Simulation summary

r2SCAN+SOC gives Mg2Rh2Si (P4/mbm) a mean density of states in a window of roughly ±0.2 eV centred on E$_{F}$ of 0.429 states/eV per atom.
r2SCAN+SOC predicts that a 2D sheet of orthorhombic Mo1 Re1 Se4 (Pmmn, orthorhombic) (4 layers) has a mean density of states in a window of roughly ±0.2 eV centred on E$_{F}$ of 0.465 states/eV per atom.
GGA-PBEsol predicts that Heusler YCu$_{2}$In has a mean density of states in a window of roughly ±0.2 eV centred on E$_{F}$ of 0.349 states/eV per atom and a mean Fermi speed of 6.854 10⁵ m/s.
r2SCAN+SOC gives a (10-10) slab of trigonal Cu4 Pd7 Ti1 (P-3m1, trigonal) (3.7 Å film) a mean density of states in a window of roughly ±0.2 eV centred on E$_{F}$ of 0.749 states/eV per atom.
HSE gives a (1 1 0) slab of tetragonal Cu2 Mo1 Ni1 (P4mm, tetragonal) (9.1 Å film) a mean density of states in a window of roughly ±0.2 eV centred on E$_{F}$ of 0.510 states/eV per atom.
GGA-PBEsol predicts that a slab model of the (10-10) surface of Gd1 Pd1 Sb1 (about 8 Å thick, with Au for the outermost Pd) has a mean density of states in a window of roughly ±0.2 eV centred on E$_{F}$ of 0.590 states/eV per atom, a DOS spin polarization near E$_{F}$ of -24.24 % and a largest atomic spin magnetic moment of 7.042 μB.
HSE gives a slab model of the (001) surface of Au3 Cu2 (about 13 Å thick ({111} on the underlying tetragonal axes)) (remark: doubtful) a mean density of states in a window of roughly ±0.2 eV centred on E$_{F}$ of 0.248 states/eV per atom.
r²SCAN predicts that the (110) surface of Ti4MoCo3 (P4/mmm) (6.4 Å film) has a mean density of states in a window of roughly ±0.2 eV centred on E$_{F}$ of 0.892 states/eV per atom.